Computed values

1. TaNi7 (space group P-6m2): HSE06 mean density of states in a window of roughly ±0.2 eV centred on E_F 0.435 states/eV per atom, VRH shear modulus G 84.73 GPa, aggregate Young's modulus Y (VRH) 225.6 GPa, elastic constant C11 350.2 GPa, elastic constant C12 173.5 GPa, elastic constant C13 140.4 GPa
2. Mo3NbSe8 (space group P-6m2): r²SCAN (remark: doubtful: it includes the strain energy of another functional's geometry) formation energy from the elements -0.79 eV per atom
3. Ni4Sn (space group R-3m): PET-OMat-S (machine-learned potential) VRH shear modulus G 37.71 GPa, aggregate Young's modulus Y (VRH) 103.9 GPa, elastic constant C11 168.1 GPa, elastic constant C12 119.7 GPa, elastic constant C13 114.9 GPa, elastic constant C33 256.4 GPa
4. S2Y (space group C2/m), on the lattice of LuS2: MACE-MPA-0 (machine-learned potential) VRH shear modulus G 22.82 GPa, aggregate Young's modulus Y (VRH) 62.95 GPa, Poisson's ratio (Hill) 0.379, longitudinal sound speed in the polycrystalline material 5.498 km/s, transverse wave speed c_T in a polycrystalline solid 2.426 km/s, elastic Debye temperature θ_D 291.7 K